DFT results

crystal; system; method; remark; result
free-standing (011) slab of polar orthorhombic (Pca21) ZrO2 with 8 cation layers; polar axis c, with 4 H2O taken up on each face and 1 × (H⁺ taken off on the positive face and H⁺ added on the negative face) per 38 Å² cell; r²SCAN+rVV10; "not checked against measurements; some molecules are loosely bound and turn easily; sensitive to the arrangement of H; the k-mesh can miss a band edge"; bulk-based EA of the negatively polarized surface 1.33 eV
unsupported (001) nanosheet comprising 8 cationic layers of t-Hf0.5Zr0.5O2 (P42/nmc); indexed on a 3.6 × 3.6 × 5.2 Å cell, Hf and Zr in alternate planes, with 2 H2O taken up on each face per 26 Å² cell; HSE06 on r²SCAN+rVV10 geometries; "not checked against measurements; it may have no barrier to the lower form; sensitive to the arrangement of H; only metastable; the k-mesh can miss a band edge"; "E_EA from the bulk CB edge on the high-vacuum-level side of the film 0.99 eV; electron affinity from the bulk CBM at the surface with the lower vacuum level 0.13 eV"
free-standing (001) slab of polar orthorhombic (Pca21) HfO2 with 6 cation layers; polar axis c, 1×2 cell, with 1 × (F⁻ added on the positive face and O replaced by F on the negative face) per 52 Å² cell; r²SCAN+rVV10; "not checked against measurements; the k-mesh can miss a band edge"; "electron affinity of the negative polar surface 3.48 eV; calculated band gap (counting any surface states) 4.31 eV"
substrate-free ultrathin film of anatase-type TiO2 (parent space group I41/amd, (101) orientation, 6 cation layers); 2×1 cell, bare, doped with 1 Ge for Ti per 39 Å² cell, dopants in the middle layers; one-shot HSE06 on r²SCAN+rVV10 orbitals and geometries; "not checked against measurements; one-shot gaps come out too wide in this compound; the k-mesh can miss a band edge"; "EA (average of both surfaces) 4.17 eV; calculated band gap (counting any surface states) 4.21 eV"